monoclinic KBaAu2H6 [C2/c] by r²SCAN -> interband ε2 (3 eV) 5.7, interband ε2 (5 eV) 3.7